Computed values

According to PBEsol, InGa3N3As [Cm] (+1% biaxial strain parallel to (010)) (remark: without LO-TO splitting) has a top zone-centre optical mode of 585 1/cm.